Computed values

Calculations on Se on Br's site in IrTe6Br3 (R-3c) with HSE06 (remark: further charges may be stable) yield an acceptor level (0/-) above E_v of 0.54 eV and an acceptor level (0/-) below E_c of 1.13 eV.

Calculations on Li on Zn's site in Mg2ZnSe2S (Cmc21) with r2SCAN with HSE06 band edges (remark: further charges may be stable) yield a zero-phonon line for electron capture in charge state 0 of 2.67 eV, a d_FC (electron capture, initial charge state 0) of 0.69 eV, a mean phonon energy E_ph for capture of an electron by the 0 charge state of 30 meV, a lower limit on the Huang–Rhys factor for electron capture by a center of charge 0 of 23.1, a classical electron capture barrier ΔE_b (initial charge 0) of 1.44 eV and an emission peak energy for radiative electron capture in charge state 0 of 1.99 eV.

With r²SCAN, we obtain for the Sr₂CaMoO₆ (100) surface (#59) (top layer a half-occupied layer of O, then O, Sr₂CaMoO₂, O and 2 O) a position of filled surface states above the valence band edge of 0.52 eV and an isotropic part of the surface stress tensor (positive for tension) of 2.0 N/m.

Calculations on the (110) surface of Ni3Sb4O6F6 (I-43m) (ending in half a plane of Ni2F2 over Sb, from the bulk band edges) with r2SCAN+U yield an electron affinity χ of 2.78 eV.

Calculations on a Mn substitutional on Zr in Ca₂ZrTiSi₂O₁₀ (#2) with r2SCAN with HSE06 band edges (remark: further charges may be stable) yield a ZPL for capture of a valence-band hole (initial charge state -1) of 2.88 eV, a reorganisation energy λ for hole capture by a centre of charge -1 of 1.14 eV, a mean phonon energy of the q → q + 1 hole-capture transition with q = -1 of 76 meV, a lower-bound Huang-Rhys factor for capture of a hole by the defect with charge -1 of 15.1, a classical hole capture barrier (q = -1) of 0.66 eV and a luminescence band maximum for radiative capture of a hole by the defect with charge -1 of 1.74 eV.

With r²SCAN, we obtain for a random alloy of Y0.5Lu1.5O3 (Ia-3) an average Y–O nearest-neighbor distance of 2.27 Å and an average Lu–O nearest-neighbor distance of 2.24 Å.

Calculations on the SiTe₃ (100) surface (#62) (top layer 2 Te, then Te) with r2SCAN+rVV10 yield an outward displacement of the outermost Te atoms relative to the slab centre of 0.12 Å.

With HSE06, we obtain for the KInP₂O₇ (001) surface (#14) (top layer a half-occupied layer of O, then O, from the bulk band edges) an E_vac − E_VBM of 8.59 eV.

With r2SCAN+rVV10, we obtain for a neutral O vacancy in alpha-Tl₂Te₂O₅ (lattice site 4e, (x, y, z) = (0.23, 0.13, 0.74), at the O-rich chemical potential) a formation energy E_f of 2.75 eV.

With r²SCAN, we obtain for a random mixed crystal of Zr₁.₈₇₅Rh₁.₁₂₅N₄ (#62) a mean atomic volume of 11.6 Å³/atom.

With r²SCAN, we obtain for the (110) surface of V5As3 (I4/mcm) (ending in half a plane of As over 2 V) a surface energy of 1.08 J/m^2.

Calculations on a Hf substitutional on Zr paired with an O vacancy in monoclinic ZrO₂ with HSE06 yield a net spin magnetic moment m_s at defect charge +2 of 0 Bohr magnetons, a net spin magnetic moment m_s at defect charge +1 of 1 Bohr magnetons, a net spin magnetic moment m_s at defect charge 0 of 0 Bohr magnetons and a net spin magnetic moment m_s at defect charge -1 of 1 Bohr magnetons.

With r²SCAN, we obtain for the Mn₃Si (100) surface (#59) (top layer Mn₃Si, then Mn₃Si) an isotropic part of the surface stress tensor (positive for tension) of 0.4 N/m.

Calculations on the thortveitite-type Mn₂P₂O₇ (111̄) surface (#12) (top layer a half-occupied layer of O, then a half-occupied layer of O and P) with r2SCAN+U yield a surface energy of 0.93 J/m^2.

Calculations on the perovskite-type YRh₃B (111) surface (top layer YRh₃, then B) with r²SCAN yield a work function φ of 4.30 eV.

With r²SCAN, we obtain for the (001) surface of VPt (P4/mmm) (ending in half a plane of Pt over V) a surface energy of 2.54 J/m^2.

With r²SCAN, we obtain for Hf at infinite dilution in Ca₄Ni₃C₅ (#12) (remark: it replaces Ca; with a chemical potential of -0.28 eV for the replaced atom) a heat of solution ΔH_sol from the pure element of 0.55 eV.

With HSE06, we obtain for an O vacancy in Ge₃SiO₈ (#154) (Wyck. 6c, x/a = 0.19, y/b = 0.55, z/c = 0.92) (remark: further charges may be stable) a ZPL for capture of a valence-band hole (initial charge state -1) of 5.61 eV, a reorganisation energy λ for hole capture by a centre of charge -1 of 1.34 eV, a mean phonon energy of the q → q + 1 hole-capture transition with q = -1 of 65 meV, a classical hole capture barrier (q = -1) of 3.40 eV, a luminescence band maximum for radiative capture of a hole by the defect with charge -1 of 4.27 eV and a luminescence band width at 300 K for capture of a hole by the defect with charge -1 of 0.75 eV.

With r²SCAN, we obtain for the ScRh₃B (111) surface (#221) (top layer B, then ScRh₃) a work function φ of 5.00 eV.

Calculations on an Al substitutional on Pb in BaPbF₆ (#148) with r2SCAN with HSE06 band edges (remark: further charges may be stable) yield an unpaired-spin count for q = 0 of 1 and an unpaired-spin count for q = -1 of 0.00.

With PBE0, we obtain for a Si substitutional on Ga paired with a Zn-on-Ga antisite defect in InGaZnO₄ (#10) (chemically ordered alloy) a donor level (+/0) above E_v of 0.68 eV.

With r²SCAN, we obtain for Si at infinite dilution in Nb₃VS₆ (#182) (remark: it replaces V; with a chemical potential of -2.85 eV for the replaced atom) a heat of solution ΔH_sol from the pure element of 0.58 eV.

With r²SCAN, we obtain for M-type LuTaO₄ a theoretical E_g^dir (with SOC) of 4.69 eV.

Calculations on the Ge self-interstitial in Mg₂GeO₄ (#62) (at the defect's most favorable μ limit) with r2SCAN with HSE06 band edges yield a formation energy E_f of the defect with charge +3 for a Fermi level at the top of the valence band of -4.19 eV, a formation energy E_f of the defect with charge +2 for a Fermi level at the top of the valence band of -2.27 eV, a formation energy E_f of the defect with charge +1 for a Fermi level at the top of the valence band of 2.07 eV and a formation energy E_f of the defect with charge 0 for a Fermi level at the top of the valence band of 6.15 eV.

Calculations on the C14 Laves phase TiFe₂ (101̄1) surface (#194) (top layer Ti, then 2 Fe and, on the other side, top layer TiFe, then Fe) with r²SCAN yield a mean E_surf of 2.66 J/m^2 and an average isotropic surface stress (positive = tensile) of 1.3 N/m.

Calculations on the Pr self-interstitial in Pr₄Ga₂O₉ (#14) with r2SCAN with HSE06 band edges yield a number of unpaired electrons outside 4f shells in charge state +3 of 0.00, a number of unpaired electrons outside 4f shells in charge state +2 of 1 and a number of unpaired electrons outside 4f shells in charge state +1 of 0.00.

With r²SCAN, we obtain for HfVGe (#139) an unsigned on-site spin magnetic moment (V, w/ SOC) of 1.14 Bohr magnetons.

With HSE06, we obtain for F on O's site in Sb2(SO4)3 (P21/c) (site 4e at 0.09 0.55 0.24) a transition level (+/-) above E_v of 2.82 eV and a transition level (+/-) below E_c of 2.76 eV.

With r2SCAN+U on a learned potential's paths, we obtain for Sr vacancy diffusion in Sr₆ScCr(BO₃)₆ (#148) (ion charge: 2, path: the easiest) a migration energy of 1.84 eV.

With r²SCAN, we obtain for a substitutional Ge impurity paired with a substitutional Pt impurity in Si-I a double donor level (2+/+) above E_v of -0.02 eV, a donor level (+/0) above E_v of 0.27 eV and an acceptor level (0/-) above E_v of 0.70 eV.

With r2SCAN with HSE06 band edges, we obtain for a F substitutional on O in hexagonal BaTiO₃ (Wyck. 6h, x/a = 0.52, y/b = 0.04, z/c = 0.25, allowed chemical potentials that minimize the defect's E_f) (remark: further charges may be stable; The perfect crystal gains by a distortion that a defect or a carrier set off in another calculation, so it is probably unstable at 0 K, and these numbers are for the undistorted form; Its formation energy is below zero at every Fermi level, so either the crystal takes up this defect in bulk, or a competing phase that would limit it isn't listed) a formation energy E_f of the defect with charge +1 for a Fermi level at the top of the valence band of -3.56 eV.

Calculations on the TiNbGaC (0001) surface (#187) (top layer Ga, then Ti) with r²SCAN yield a work function φ of 4.27 eV.